Simulation summary

ZB InP, Si-P pair (Si_In–P_In), charge +2, spin 1/2, about Cs symmetry, nucleus: P with 3 P at 2.24 to 2.25 Å, part of the defect, 2.8 Å from the atom with the most spin by HSE06 (remark: the isotropic part lacks core polarization) => principal ³¹P hyperfine value (smallest in size) 1489 MHz, principal ³¹P hyperfine value (middle in size) 1499 MHz, principal ³¹P hyperfine value (largest in size) 1697 MHz